[r2SCAN with semicore states] a-InGaZnO₄ obtained at a quenching rate of 3 K ps⁻¹, Zn atom (bonded to 4 O at 1.96 to 2.13 Å), quenched sample no. 3, free of defects (remark: such values missed their lab check; a learned potential made the glass): ⁶⁷Zn quadrupole coupling C_Q (eQV_zz/h) = 28.2 MHz